Calculated properties

- γ-In2Se3 in P61: derived from AMSET without the carriers' screening of phonons (r2SCAN's bands fitted to HSE06's, with spin-orbit coupling), and from the phonons' Boltzmann equation (r2SCAN+rVV10) dimensionless figure of merit at 600 K, optimised over electron concentration, with the phonon thermal conductivity scaled from 300 K 0.26
- Hg2Cd2ZnTe5 in I-4m2, #119: derived from AMSET without the carriers' screening of phonons (r2SCAN's bands fitted to HSE06's, with spin-orbit coupling), and from the phonons' Boltzmann equation (r2SCAN+rVV10) dimensionless figure of merit at 600 K, optimised over electron concentration, with the phonon thermal conductivity scaled from 300 K 0.54
- BaZn2As2 in P-3m1, #164, temperature: 300: derived from AMSET without the carriers' screening of phonons (r2SCAN's bands fitted to HSE06's, with spin-orbit coupling), and from the phonons' Boltzmann equation (r2SCAN) dimensionless figure of merit at 600 K, optimised over electron concentration, with the phonon thermal conductivity scaled from 300 K 0.47
- BeSnSb2 in I-42d, #122: derived from AMSET without the carriers' screening of phonons (r2SCAN's bands fitted to HSE06's, with spin-orbit coupling), and from the phonons' Boltzmann equation (r2SCAN+rVV10) dimensionless figure of merit at 600 K, optimised over electron concentration, with the phonon thermal conductivity scaled from 300 K 0.26
- CsInAs4 in C2, temperature: 300: derived from AMSET without the carriers' screening of phonons (r2SCAN's bands fitted to HSE06's, with spin-orbit coupling), and from the phonons' Boltzmann equation (r2SCAN+rVV10) dimensionless figure of merit at 600 K, optimised over electron concentration, with the phonon thermal conductivity scaled from 300 K 0.66
- AgCdInS3 in Cm, #8: derived from AMSET without the carriers' screening of phonons (r2SCAN's bands fitted to HSE06's, with spin-orbit coupling), and from the phonons' Boltzmann equation (r2SCAN+rVV10) dimensionless figure of merit at 600 K, optimised over electron concentration, with the phonon thermal conductivity scaled from 300 K 0.39
- CsInSb2As2 in C2221, #20, temperature: 300: derived from AMSET without the carriers' screening of phonons (r2SCAN's bands fitted to HSE06's, with spin-orbit coupling), and from the phonons' Boltzmann equation (r2SCAN+rVV10) dimensionless figure of merit at 600 K, optimised over electron concentration, with the phonon thermal conductivity scaled from 300 K 1.26
- SrZn2As2 in P-3m1, #164, temperature: 300: derived from AMSET without the carriers' screening of phonons (r2SCAN's bands fitted to HSE06's, with spin-orbit coupling), and from the phonons' Boltzmann equation (r2SCAN) dimensionless figure of merit at 600 K, optimised over electron concentration, with the phonon thermal conductivity scaled from 300 K 0.4